First-principles data

[detailed balance with unit sticking on r2SCAN+rVV10//rev-vdW-DF2] CH₂NH adsorbed on the Si/Ti-terminated Ti₅Si₃(0001) surface (remark: the same calculation in rev-vdW-DF2 missed its lab check on binding energies; run without spin, with rev-vdW-DF2's change with spin added; the program warned about an electronic state): log10 of the desorption rate constant in s⁻¹ at 200 °C = -13.9, log10 of the desorption rate constant in s⁻¹ at 300 °C = -8.4, log10 of the desorption rate constant in s⁻¹ at 400 °C = -4.5
[r²SCAN] non-crystalline In–Ga–Zn oxide with [In]:[Ga]:[Zn] = 10:1:1, O atom (neighbours In at 2.05 Å (which has 4 O), In at 2.05 Å (5 O), In at 2.07 Å (5 O)), defect-free quenched configuration #3 (remark: not checked against measurements; a learned potential made the glass): initial-state O 1s core-level shift (CLS) from the mean O binding energy in the defect-free film = 0.00 eV
[PBE0-D3(BJ)] gas-phase reaction ZrH4 + H2O → ZrH3(OH) + H2 (remark: not checked against measurements; the reactants first form a complex; the barrier from the reactants' complex may be much higher): ΔH‡ (298 K), one step, relative to separated reactants = -63.7 kJ mol⁻¹, Eyring activation entropy of one step at 298 K and 1 bar, with separated reactants as reference = -120 J/(mol K)
[rev-vdW-DF2] Ru(0001) with no preadsorbed species, band of the umbrella of CH3 bonded to Si (one mode per cell) at the reacting site before the step Cl* + SiMe3* → SiMe3Cl (earlier: SiMe3Cl dissociates at its bond to Cl), 1.0 nm² surface cell (remark: such values missed their lab check in r2SCAN+rVV10): harm. freq. = 1208 cm-1
[rev-vdW-DF2] the reaction HCOO* → HCO* + O* on Mo(321) (remark: not checked against measurements): energy of reaction with all species adsorbed separately = -1.20 eV
[RPBE] rhodium silicide (#198), vacancy on the silicon sublattice (remark: the same calculation in r2SCAN missed its lab check on diffusion in compounds): migration barrier = 0.68 eV, activation enthalpy of diffusion, ΔHf + ΔHm, at stoichiometry and 300 °C = 1.70 eV
[rev-vdW-DF2] silicon (100)-(2×1) surface with one NH₂ group and one hydrogen atom per dimer and the groups lined up on one side of the row, band of the Si-N stretch of NH2 bonded to Si (mixed with the motion of the slab's own bonds; 3 modes per cell) at the reacting site before the step N-H* + MoO2Cl2 → N-MoO2Cl* + HCl, 1.2 nm² surface cell (remark: not checked against measurements): IR intensity per cell with the field normal to the surface = 27 km/mol
[ωB97M-V//ωB97X-D3(BJ)] gaseous La(NH2), name: amidolanthanum: S–T gap E_triplet − E_singlet (without ZPVE) = 0.38 eV
[r2SCAN+rVV10] OH-terminated amorphous SiO₂ (4.1 OH nm⁻²), reaction [CH3O3S]* + MoCl5 → Cl* + [CH3O3S]MoCl4 at a full inhibitor layer of methanesulfonic acid (bound by MeSO3H + OH* → CH3SO3* + H2O; 3.4 per nm²), surface cell area 1.45 nm² (remark: not checked against measurements; a structure isn't fully relaxed; from a constrained structure, not a true saddle; one patch of a glass that a learned potential made; the slab has a lower form): transition-state energy relative to the separated reactants = 0.39 eV, barrier height measured from the adsorbed state = 1.17 eV
[CCSD(T)//ωB97X-D3(BJ)] TaOCl → TaCl + O (gas phase) (remark: not checked against measurements; a ground state's spin is unsure; lacks the spin-orbit correction): energy required to break the bond at T = 0 K = 8.21 eV
[HSE06 ΔSCF on r2SCAN+rVV10 geometries] pristine AlN (101̄0) facet, Si atom (in C4H12NSi; bonded to 2 C and N, and to N of the surface) of reacted SiMe3(NMe2) (split into C4H12NSi (on Al and N) and CH3 (on Al)), adsorbed at a surface density of 1.08 × 10¹⁴ per cm² (remark: not checked against measurements; other products may be lower): Si 2p3/2 binding energy minus that of Si coordinated by one N and 3 C in gas-phase N-(trimethylsilyl)dimethylamine = 0.43 eV
[LAK on r2SCAN geometries] non-crystalline In–Ga–Zn oxide with [In]:[Ga]:[Zn] = 1:4:1, O atom (bonded to 1 In and 2 Ga at 1.80 to 2.50 Å), defect-free quenched configuration #1 (remark: such values missed their lab check; a learned potential made the glass): ¹⁷O NMR quadrupolar coupling parameter C_Q = 5.00 MHz